First-principles data

| compound | symmetry | system | functional | remark | result |
|---|---|---|---|---|---|
| (CH3)2AlCl adsorbed on Si(100)-(2×1) with each dimer atom bonded to a single H | - | coverage 0.85 per nm², intact | r²SCAN+rVV10 | - | shortest bond from adsorbate Al to surface H 1.91 Å; largest change in Al–Cl bond distance upon adsorption 0.037 Å; largest change in Al–C bond distance upon adsorption 0.011 Å |
| a (001) superlattice of rutile TiO2 and SiO2 | - | 1 and 3 cation planes in turn, stress-free, space group Cmmm, the ideal rutile cell's axes a ≤ b | PBEsol on r²SCAN+rVV10 geometries | this method missed its lab check | optical dielectric constant ε$_{opt}$ (E ∥ a) 4.38; high-frequency relative permittivity ε$_∞$ in the b direction 4.38; optical dielectric constant along the c axis 4.93 |
| clean C54-TiSi$_2$(001) | - | tricarbonyl(trimethylenemethane)ruthenium adsorbed on a full inhibitor layer of trimethoxy(propyl)silane (bound by Si(nPr)(OMe)3 → SiC5H13O2* + CH3O*; 1.3 per nm²), less one molecule per cell,, 1.57 nm² cell | r²SCAN+rVV10 | the slab has a lower form | nearest-neighbour distance from the molecule's C to surface Si 2.00 Å; nearest-neighbour distance from the molecule's O to surface Ti 2.05 Å; nearest-neighbour distance from the molecule's C to surface Ti 2.14 Å; Δz of the precursor's Ru from the undisturbed layer's top heavy atom, positive above it -1.7 Å; adsorbate net charge from Bader analysis -2.55 e |
| reaction Ru(hfac)2(CO)2* + O* → Ru(CF3C(O)CC(CF3)O)(hfac)(CO)2* + OH* on Ru(0001) | - | hfac: hexafluoroacetylacetonate | rev-vdW-DF2 | this method missed its lab check | activation barrier with respect to the separately adsorbed reactants 2.32 eV |
| RhF$_6$/Al(CH$_3$)$_3$ process for Rh, RhF$_6$(g) + 3 Al(CH$_3$)$_3$(g) → Rh(s) + 3 Al(CH$_3$)F$_2$(g) + 6 CH$_3$(g) | - | - | optB88-vdW//rev-vdW-DF2 | this method missed its lab check, putting depositions too far uphill | reaction energy without zero-point or thermal corrections -4.97 eV; Δ$_r$G at 200 °C, p$_i$ = 1 bar for every gas -8.94 eV; Δ$_r$G at 300 °C, p$_i$ = 1 bar for every gas -9.66 eV; Δ$_r$G at 400 °C, p$_i$ = 1 bar for every gas -10.36 eV |
| carbon dangling bond with three silicon back bonds near the interface between SiO$_2$ and the polar surfaces of 4H-SiC | - | 0.8 Å into the 4H-SiC from interface 2, the C face, (000-1), of 4H-SiC against SiO2, total charge 0, reaction: C• + H2O → C-OH + H | r2SCAN | one path at one site in one model; the released atom ends up bonded, not free; an end point may not be fully relaxed; the path dips below its start; not checked against measurements | barrier for the forward reaction 2.94 eV; E$_{FS}$ − E$_{IS}$ 2.13 eV |
| amorphous phase of InGaZnO$_4$ (3 K/ps quench) | - | O atom (neighbours Ga at 1.90 Å (which has 4 O), In at 2.20 Å (7 O), In at 2.21 Å (6 O), In at 2.57 Å (6 O); 3.27 Å from the defect) at an O vacancy (charge 0; the missing O was bonded to 2 Ga and 1 Zn; nearest metals Ga at 1.4 Å, Zn at 1.4 Å, Ga at 2.1 Å, Zn at 3.5 Å and Zn at 3.6 Å), 1 eV broadening, energy scale calibrated to ZnO's measured peak | r²SCAN with a full core hole | not checked against measurements; a learned potential made the glass | O K-edge absorption intensity at the top of peak 1 of 4 (as a cross section) 1.14 Mb; O K-edge XAS peak cross-section (peak 2 of 4) 1.02 Mb; O K-edge absorption cross section at the 3rd of 4 peaks 0.95 Mb; O K-edge XAS peak cross-section (peak 4 of 4) 0.34 Mb |
| gas-phase reaction e + Rh(OH)$_2$ → OH⁺ + Rh(OH) + 2e | - | - | B2GP-PLYP-D3(BJ)//ωB97X-D3(BJ) | not checked against measurements | E$_{th}$ (thermochemical, 0 K) 16.23 eV |
| the gas-phase reaction Rh(acac)3 → Rh(acac)2 + acac | - | acac: acetylacetonate | rev-vdW-DF2//PBE0-D3(BJ) | not checked against measurements | 298 K enthalpy of reaction 305.3 kJ mol⁻¹ |
| [Ru(C$_4$H$_{13}$N$_3$)(H$_2$O)$_3$]3+ in water | - | octahedral, doublet, ligand bound by 3 amine N; ligand, in any protonation state: diethylenetriamine | B3LYP-D4/C-PCM with no outer waters | - | harmonic wavenumber of the highest-frequency mode 3801 cm^-1 |
| gaseous NiH2 | - | name: nickel dihydride | CCSD(T)//ωB97X-D3(BJ) | not checked against measurements; a ground state's spin is unsure | IP_vert 9.74 eV; IE_ad (rearranged cation structure) 7.19 eV; VEA 1.46 eV; EA (adiabatic) 1.87 eV |
| SiGe (space group F-43m) doped with 2.2×10²⁰ cm⁻³ Sb occupying 0.926% of the Ge sublattice | - | ordered alloy, periodic array of neutral dopants, at the undoped r2SCAN lattice, no spin-orbit coupling | TASK on r²SCAN geometries | not checked against measurements | Fermi energy measured from the bottom of the conduction band 0.103 eV |
| cubic iridium (Ir) | Fm-3m | Ga_Ir at the (111) CTB | PBEsol on r²SCAN geometries | not checked against measurements | ΔE$_{seg}$ (site adjacent to the fault plane, nearest position, negative = segregation favored) -0.140 eV |
| aqueous conversion of [Ca(C2H6O7P2)(H2O)5] (capped trigonal prismatic, singlet, ligand bound by 2 phosphoryl O, protonated at alcohol O and phosphoryl O ×2) to [Ca(C2H6O7P2)(H2O)6] (dodecahedral, singlet, ligand bound by 2 phosphoryl O, protonated at alcohol O and phosphoryl O ×2) | - | balanced by liquid water; ligand, in any protonation state: 1-hydroxyethane-1,1-diphosphonate | ωB97M-V/SMD//B3LYP-D4 with 12 explicit outer waters and a learned potential's vibrations | not checked against measurements; unsure by about 10 kJ/mol | standard Gibbs free energy change at 25 °C 14.0 kJ mol⁻¹ |
| cyclo[CCCHCHCH] adsorbed on Si-terminated ZrSi2(021) (axes c < a < b) | - | - | rev-vdW-DF2 | - | Bader net charge Q$_{ads}$ -1.81 e; ΔΦ upon adsorption (1 adsorbate per 0.92 nm²) -0.37 eV; highest harmonic wavenumber of the adsorbate 3127 cm^-1 |
| cubic Pt$_4$Na$_3$Ge$_4$ | I-43m | r2SCAN structure | PBEsol | - | average Fermi velocity 6.50 ×10⁵ m/s |
| gas-phase abstraction Ru(cymene)(tmm) + OH → Ru(cyclo[C(CH(CH2)(CH3))CHCHC(CH3)CHCH])(tmm) + H2O | - | cymene: p-cymene, tmm: trimethylenemethane | transition-state theory with Eckart tunneling on ωB97M-V//ωB97X-D3(BJ) | not checked against measurements | common logarithm of the high-pressure limiting rate coefficient in cm³ molecule⁻¹ s⁻¹ at 100 °C -13.7; common logarithm of the high-pressure limiting rate coefficient in cm³ molecule⁻¹ s⁻¹ at 200 °C -13.6; common logarithm of the high-pressure limiting rate coefficient in cm³ molecule⁻¹ s⁻¹ at 300 °C -13.6; common logarithm of the high-pressure limiting rate coefficient in cm³ molecule⁻¹ s⁻¹ at 400 °C -13.5 |
| bare amorphous HfO$_2$ surface | - | reaction Hf* + CH3COOH(g) → Hf(CH3COO)* + H* (on O) at a top Hf atom (originally bonded to 5 O), 1.19 nm² cell | HSE06-D3(BJ)//r²SCAN+rVV10 | not checked against measurements; one patch of a glass that a learned potential made | ΔE$_{uptake}$ of the ligand -2.85 eV |
| dissociation of adsorbed SiHF into adsorbed SiF and an adsorbed H atom on Si-terminated PtSi(011) (axes b < a < c) | - | - | rev-vdW-DF2 | the barrier may be too low, as DFT didn't follow the whole path | TS Si···H distance (bond cleavage) 2.25 Å; absolute value of the transition-state imaginary frequency, frozen slab 187 cm^-1; Q$_{ads}$^TS (Bader, net) 0.17 e; zero-point energy contribution to the forward activation barrier -0.06 eV |
| gaseous Rh(Me-amd)(cod) | - | name: (1,5-cyclooctadiene)(N,N'-dimethylacetamidinato)rhodium | ωB97X-D3(BJ) | - | centre-to-ligand Rh–N distance 2.076 Å; shortest Rh–C bond length (central atom to ligand) 2.095 Å; largest Rh–C separation between centre and ligand 2.116 Å; angle subtended at Rh by two N atoms 64 degrees; N-Rh-cod angle 148 degrees |
| a free-standing (101) film of 6 cation layers cut from tetragonal (P42/nmc) Hf0.5Zr0.5O2 | - | indexed on a 3.6 × 3.6 × 5.2 Å cell, Hf and Zr in alternate planes, bare, doped with 1 Ti for Hf per 45 Å² cell, dopants in the outermost cation layer | PBEsol on r²SCAN+rVV10 geometries | the same calculation in r2SCAN+rVV10 missed its lab check; the doped film is only metastable | Ti segregation energy relative to the film centre (negative if favourable) 0.023 eV per Ti |
| bare (110)-oriented GaAs substrate | - | etch step HF(g) → F (on 1 Ga) + H (on 1 As) (HF splitting its H-F bond, starting over Ga and As), 1.35 nm² cell | rev-vdW-DF2//r²SCAN+rVV10 | not checked against measurements | intrinsic activation barrier (referenced to the adsorbed reactants) 0.28 eV; transition state energy E$_{TS}$ referenced to the free reactants -0.20 eV; reverse activation energy 0.39 eV |
| cubic zinc sulfide (ZnS) | F-43m | (110) antiphase boundary, after sliding sideways from the ideal structure, under 3% tensile strain along the plane's normal, counting the work against that constant stress, repeated every 32 Å | r2SCAN | not checked against measurements | theoretical BGN 1.567 eV; valence band maximum relative to that of the perfect crystal 1.092 eV; ΔE$_c$ relative to the perfect crystal (positive = higher in energy) -0.476 eV |
| amorphous In-Ga-Zn-O (In:Ga:Zn = 2:1:1) | - | In atom (bonded to 6 O; 3.40 Å from the defect) at interstitial H (charge -1; as a hydroxyl; nearest metals Zn at 2.4 Å, Zn at 2.5 Å, In at 2.6 Å, In at 2.8 Å and In at 3.0 Å) | r2SCAN | such values missed their lab check, which had only other elements; a learned potential made the glass; metals trap two of the electrons, and in HSE06 such forms are almost never as stable as charge +1 | C_Q(¹¹⁵In) -154 MHz; electric-field-gradient (EFG) asymmetry η 0.85 |
| H dopant on the O site at the 180° (010) domain wall in orthorhombic Pca2_1 Hf$_{0.5}$Zr$_{0.5}$O$_2$ | - | with the tetragonal pattern kept and the polar layers in register, cations ordered in planes that alternate along c, charge +1, defect at (0.25, 0.75, 0.25) of the non-polar parent's cell, 3-fold O site, one defect per 53 Å² of wall, wall moving with oxygen staying in its cation tetrahedron | r²SCAN+rVV10 | not checked against measurements; uncorrected for its images' field, which can attract the wall | E$_a$ for the wall step through the defect, easier direction 0.046 eV; E$_a$ for the wall step through the defect, harder direction 0.087 eV; E$_a$ for domain-wall motion past the defect (overall, easy direction) 0.205 eV; overall barrier to wall passage through the defect, higher-barrier direction 0.230 eV |
| gaseous ZrCl3(NEtMe) | - | - | PBE0-D3(BJ) | - | smallest Zr-Cl interatomic distance, central atom to ligand 2.342 Å; maximum centre–ligand Zr–Cl bond distance 2.356 Å; r(Zr-N) between the central atom and the ligand 1.969 Å; IAO charge on the central Zr 1.29 e; net atomic charge of the central zirconium atom by Bader partitioning 2.36 e |
| tetragonal titanium trialuminide (Al$_3$Ti) | I4/mmm | freestanding 0.69-nm-thick (112)-oriented thin film, D022 structure, 3 atomic layers, 300 K, current along [11-1] | PBEsol on rescaled r²SCAN geometries | not checked against measurements; functionals differ widely on its moments | ballistic-limit G/W (chemical potential shift Δμ = -0.2 eV) 3.86 G₀/nm; ballistic-limit G/W (chemical potential shift Δμ = -0.1 eV) 4.03 G₀/nm; ballistic-limit G/W (chemical potential shift Δμ = +0.1 eV) 4.63 G₀/nm; ballistic-limit G/W (chemical potential shift Δμ = +0.2 eV) 4.56 G₀/nm |
| fluorinated w-ZnO(10-10) (11.9 F/nm²) | - | reaction ZnBr2* → Zn vacancy + ZnBr2(g) at a top Zn atom (originally bonded to 4 F and 1 O), 1.34 nm² cell | RPBE//r²SCAN+rVV10 | not checked against measurements; a state may be metastable; the surface is metastable, as it has a lower form | E$_{des}$(etch product) 0.71 eV |
| unsupported (010) nanosheet comprising 6 cationic layers of antipolar Pbca-Hf$_{0.5}$Zr$_{0.5}$O$_2$ | - | indexed on a 10.0 × 5.2 × 5.1 Å cell, Hf and Zr in alternate planes, at -3% biaxial strain, bare | one-shot HSE06 on r²SCAN+rVV10 orbitals and geometries | this method missed its lab check; the k-mesh can miss a band edge | ionisation energy I from bulk E$_v$ (mean of top and bottom faces) 8.89 eV |
| amorphous In-Ga-Zn oxide (In:Ga:Zn = 4:1:1) | - | O atom (bonded to 4 In; 2.74 Å from the defect) at an O vacancy holding two H (charge +2; as one H on metal and a hydroxyl; the missing O was bonded to 4 In; nearest metals In at 2.1 Å, In at 2.2 Å, In at 2.3 Å, In at 2.7 Å and In at 3.6 Å) | r2SCAN | such values missed their lab check; a learned potential made the glass; includes a lasting rearrangement of the glass | NQCC C_Q for ¹⁷O -1.31 MHz; electric-field-gradient (EFG) asymmetry η 0.45 |
| gas-phase protolysis Ir(MeCp)(chd) + HI → Ir(chd)I + MeCpH | - | MeCpH: 1-methylcyclopentadiene, chd: 1,3-cyclohexadiene | ωB97X-D3(BJ) | - | Δ‡S at 298 K and 1 bar (singlet PES, referenced to separated reactants) -151.9 J/(mol K); ZPE(TS) − ΣZPE(isolated reactants) for the singlet path 11.3 kJ mol⁻¹ |
| surface reaction CH$_2$C(CH)N_ads → CH$_2$CCH_ads + N_ads on NiSi(010) terminated by both Ni and Si atoms (axis convention b < a < c) | - | - | rev-vdW-DF2 | - | TS C···N distance (bond cleavage) 2.19 Å; absolute value of the transition-state imaginary frequency, frozen slab 363 cm^-1; Q$_{ads}$^TS (Bader, net) -2.54 e; zero-point energy contribution to the forward activation barrier -0.09 eV |